ScSe2 (C2/m, No. 12) | r2SCAN | field gradient Vzz (Sc): -1.60 ×10²¹ V/m² | field gradient's asymmetry (Sc): 0.44 | quadrupole coupling size (Sc): 8.53 MHz | highest NQR line (Sc): 1.79 MHz
Ni2FeAl (I4/mmm) | r2SCAN | absorption of a small sphere in water (400 to 700 nm): 14 μm²/μm³ | absorption of a small sphere in water (700 to 1350 nm): 9.2 μm²/μm³
BrI7Sn4 (P3m1, No. 156) | r2SCAN+rVV10 | nearest neighbours (Sn–Br): 3.01 Å | nearest neighbours (Sn–I): 3.18 Å
Al2F2O8P2Sr (P212121, No. 19) | r2SCAN | nearest neighbours (P–O): 1.52 Å | nearest neighbours (Al–F): 1.81 Å | nearest neighbours (Sr–O): 2.46 Å
BiKRb2 (P63/mmc, No. 194) | r2SCAN+rVV10 shifted to the HSE06 gap | refractive index at 589 nm (across c): 2.53 | refractive index at 589 nm (along c): 2.39
B3C2Y2 (Cmmm, No. 65) | r2SCAN | colour CIELAB (L*): 63 | colour CIELAB (a*): 6 | colour CIELAB (b*): 4 | colour CIELAB (C*): 7
MnO6Si2Sr (C2/c, No. 15) | r2SCAN+U | mean electron mass: 0.43 electron masses
Ca2GaRh3Si4 (P-4m2, No. 115) | r2SCAN | mean Bader basin volume (Ca): 12.8 Å³ | mean Bader basin volume (Rh): 22.0 Å³ | mean Bader basin volume (Ga): 15.6 Å³ | mean Bader basin volume (Si): 15.5 Å³
FeO5Se2 (C2/c, No. 15) | r2SCAN+U shifted to the HSE06 gap | refractive index at 589 nm (perpendicular to the ab plane): 1.88 | refractive index at 589 nm (along b): 2.11 | refractive index at 589 nm (along a): 2.17
Cl7Rb3Th (Cm, No. 8) | r2SCAN+rVV10 | calculated least direct gap with spin-orbit coupling: 4.35 eV
Al2Ni9Ti (P4/mmm, No. 123) | r2SCAN | colour CIELAB (L*): 85 | colour CIELAB (a*): 1 | colour CIELAB (b*): 3 | colour CIELAB (C*): 3
CCaFe2ScSi2 (Cm, No. 8) | r2SCAN | log moment slope with log volume: 5.98 | hydrostatic bulk modulus: 96.6 GPa
F8PdTl2 (C2/m, No. 12) | r2SCAN | electrons per atom (filled shells, F 2p): 5.6 | band centre from the valence band top (filled shells, F 2p): -3.72 eV
lithium ruthenate (C2/m, No. 12) | r2SCAN | electrons per atom (filled shells, Ru 4d): 6.0 | band centre from the Fermi level (filled shells, Ru 4d): -4.12 eV | electrons per atom (filled shells, O 2p): 5.0 | band centre from the Fermi level (filled shells, O 2p): -4.41 eV
Ba2Se6Tl2U (C2/m, No. 12) | r2SCAN+rVV10 | mean Bader basin volume (Tl): 33.1 Å³ | mean Bader basin volume (Ba): 28.7 Å³ | mean Bader basin volume (U): 18.9 Å³ | mean Bader basin volume (Se): 38.2 Å³
K3LiO4Pt (C2/c, No. 15) | r2SCAN | cohesive energy with spin-orbit coupling: 3.70 eV/atom
HfNa2Se6U2 (C2/m, No. 12) | r2SCAN+rVV10 | volume: 27.1 Å³ per atom
MoSe3TeW (P3m1, No. 156) | r2SCAN+rVV10 shifted to the HSE06 gap | calculated onset above band gap: 0.53 eV | onset of direct absorption at 10 per μm: 1.75 eV | direct absorption at 589 nm: 16 per μm | efficiency of an ideal solar cell 0.5 μm thick by direct absorption: 17.6 %
CoPdV6 (Pm-3, No. 200) | r2SCAN | reflectance (450 nm): 60 % | reflectance (550 nm): 68 % | reflectance (633 nm): 73 % | reflectance (650 nm): 73 %
Sn5Sr5Zn2 (C2/m, No. 12) | r2SCAN | field gradient Vzz (Zn): 9.23 ×10²¹ V/m² | field gradient's asymmetry (Zn): 0.05 | quadrupole coupling size (Zn): 27.2 MHz | highest NQR line (Zn): 8.16 MHz
lithium triniobate (Cmcm, No. 63) | r2SCAN | energy of formation: -2.83 eV per atom
AgF5Te (Pnma, No. 62) | r2SCAN+rVV10 | hole mass (along c): 3.2 m_e
A-type europium(III) oxide | r2SCAN shifted to the HSE06 gap | onset of direct absorption at 1 per μm: 3.03 eV | calculated onset above band gap: 0.00 eV | onset of direct absorption at 10 per μm: 3.45 eV | direct absorption at 589 nm: 0.00 per μm | efficiency of an ideal solar cell 0.5 μm thick by direct absorption: 4.2 %
CaGa2Ir2Mg (P-3m1, No. 164) | r2SCAN | field gradient Vzz (Ca): -1.19 ×10²¹ V/m² | field gradient's asymmetry (Ca): 0.00 | quadrupole coupling size (Ca): 1.18 MHz | highest NQR line (Ca): 0.252 MHz | field gradient Vzz (Mg): 1.66 ×10²¹ V/m² | field gradient's asymmetry (Mg): 0.00
magnesium telluride (Pmmn, No. 59) | HSE06 | calculated band gap: 3.24 eV [expt.: MgTe (zincblende, F-43m): band gap = 3.4 eV (direct, low temperature)]
C3CuHf4 (P63/mmc, No. 194) | r2SCAN | mean Bader charge (Hf): 1.89 e | mean Bader charge (Cu): -1.20 e | mean Bader charge (C): -2.12 e
As3LiO12Zr2 (R-3c, No. 167) | r2SCAN | bulk modulus: 72 GPa
Hf3Ni2P4Pd2 (Pm, No. 6) | r2SCAN | calculated band gap: 0.00 eV
Au3In (Pm-3m, No. 221) | r2SCAN | energy of formation: -0.12 eV per atom
schaurteite (Ca3Ge(SO4)2(OH)6·3H2O) | HSE06 | calculated band gap: 6.78 eV
NbTa (Pm-3m, No. 221) | r2SCAN | permittivity at 633 nm (ε1): -3.0 | permittivity at 633 nm (ε2): 10
C4H12N2S2Zn (C2/c, No. 15) | r2SCAN+rVV10 | electron mass (along c): 0.88 m_e | electron mass (along b): 1.4 m_e | electron mass (normal to the bc plane): 16 m_e